First-principles data

Al-terminated Ti<sub>3</sub>AlC<sub>2</sub>(0001)/Cu(001) interface by r²SCAN+rVV10 → work of separation 3.41 J m-2, W<sub>adh</sub> (upper limit 2 × metal surface energy) 3.41 J m-2, Young's contact angle 46.6 degrees, interfacial spacing d 1.86 Å
cubic ZrRh<sub>3</sub>(100) deposited on monoclinic Al<sub>2</sub>O<sub>3</sub>(100) by r²SCAN+rVV10 (remark: this method failed a lab check: work of separation) → work of separation 1.51 J m-2
P63/mmc AgCoO2(0001) on P42/mbc SeO2(100) by r²SCAN+rVV10 → work of separation 0.836 J m-2, minimum distance across the interface d<sub>min</sub> 2.22 Å, interface dipole potential step ΔV -2.67 eV
tetragonal CdSnP<sub>2</sub>(110) deposited on tetragonal BaTiO<sub>3</sub>(110) by r²SCAN+rVV10 → work of separation 1.07 J m-2, minimum distance across the interface d<sub>min</sub> 2.10 Å, interface dipole potential step ΔV 1.60 eV
orthorhombic TiSi(210) deposited on cubic Cu(100), lattice match 2 by r²SCAN+rVV10 → work of separation 3.18 J m-2, minimum distance across the interface d<sub>min</sub> 2.32 Å, ΔΦ (TiSi relative to Cu) -0.174 eV
P4/nmm SrTiN2(001) on Fm-3m CaS(100) by r²SCAN+rVV10 → work of separation 1.46 J m-2, minimum distance across the interface d<sub>min</sub> 2.61 Å, interface dipole potential step ΔV -1.70 eV
orthorhombic CaMnO<sub>3</sub>(001) deposited on rhombohedral NaN<sub>3</sub>(01-12) by r²SCAN+rVV10 → work of separation 0.833 J m-2, minimum distance across the interface d<sub>min</sub> 2.25 Å, interface dipole potential step ΔV 0.931 eV
Pm-3m Cu3Au(110) on Pnma SrRuO3(010) by r²SCAN+rVV10 → work of separation 2.42 J m-2, minimum distance across the interface d<sub>min</sub> 1.91 Å, ΔΦ (Cu<sub>3</sub>Au relative to SrRuO<sub>3</sub>) -0.365 eV
Fm-3m ZrO2(111) on P42/mnm NiF2(100) by r²SCAN+rVV10 → work of separation 1.49 J m-2, minimum distance across the interface d<sub>min</sub> 1.94 Å, interface dipole potential step ΔV -1.08 eV
cubic Au(111) deposited on tetragonal Ba<sub>3</sub>SiO<sub>5</sub>(112) by r²SCAN+rVV10 (remark: this method failed a lab check: work of separation) → work of separation 0.544 J m-2
orthorhombic Ti<sub>2</sub>Se(010) deposited on orthorhombic NiSb<sub>2</sub>(010) by r²SCAN+rVV10 → work of separation 1.86 J m-2, minimum distance across the interface d<sub>min</sub> 2.56 Å, ΔΦ (Ti<sub>2</sub>Se relative to NiSb<sub>2</sub>) -0.964 eV
monoclinic VS<sub>4</sub>(11-1) deposited on orthorhombic CsO(011) by r²SCAN+rVV10 → work of separation 0.271 J m-2, minimum distance across the interface d<sub>min</sub> 3.43 Å, interface dipole potential step ΔV 2.31 eV
Fd-3m YRh2(111) on Cmcm CaAg(010) by r²SCAN+rVV10 → work of separation 2.34 J m-2, minimum distance across the interface d<sub>min</sub> 2.63 Å, ΔΦ (YRh<sub>2</sub> relative to CaAg) 0.564 eV
Fm-3m Mg2Ge(111) on I4/mmm Bi2O2Se(101) by r²SCAN+rVV10 → work of separation 1.14 J m-2, minimum distance across the interface d<sub>min</sub> 1.97 Å, interface dipole potential step ΔV -0.198 eV
trigonal Sc<sub>2</sub>C(0001) deposited on triclinic Ca<sub>2</sub>V<sub>2</sub>O<sub>7</sub>(001) by r²SCAN+rVV10 (remark: this method failed a lab check: work of separation) → work of separation 3.19 J m-2
tetragonal TiSb<sub>2</sub>(101) deposited on orthorhombic PtSi(101) by r²SCAN+rVV10 → work of separation 2.06 J m-2, minimum distance across the interface d<sub>min</sub> 2.62 Å, ΔΦ (TiSb<sub>2</sub> relative to PtSi) -0.690 eV